[r²SCAN] Mo6W2Nb3Ta (Immm): colour parameter L* = 82, a* = 1, color parameter b* = -1, C* = 1